First-principles data

Compound  System  Theory  Remark  Electric quadrupole coupling constant C_Q of the O-17 nucleus [MHz]  Asymmetry ηQ of the quadrupole coupling tensor
InGaZnO₄ in a low-density amorphous state at 5.53 g/cm³  O atom (bonded to 2 In and 2 Zn at 1.94 to 2.36 Å), melt-quench model no. 8, without defects  r2SCAN  such values missed their lab check; a learned potential made the glass  1.23  0.51